Simulation summary

compound & symmetry & case & theory & p-projected spin magnetization within the atom's PAW sphere [electrons] \\
\hline
monoclinic HfO2 & P21/c & In on Hf's site next to Zr on Hf's site, charge +1, spin 1, about C1 symmetry, nucleus: O with 3 Hf at 2.10 to 2.15 Å and 1 O at 2.32 Å, 5.05 Å from the atom with the most spin & HSE06 & 0.279 \\